First-principles data

Task: estimate the r²SCAN result for CuMg2Sc2 (space group I4/mmm).
Answer: DOS near EF (about ±0.2 eV) 0.637 states/eV per atom

Q: What does Stillinger-Weber (force field) give for ordered Cd0.75Zn0.25Se (space group I-42m)?
A: The cell volume per atom is 26 Å^3/atom.

Task: estimate the GGA-PBEsol result for SnHg6S3Te4 (space group Cm).
Answer: formation enthalpy -0.1 eV atom⁻¹

Q: What does HSE give for Bi3Br2ISr6 (space group C2/m) ((001) in-plane biaxial strain of +4.5%)?
A: The theoretical energy gap is 1.4 eV.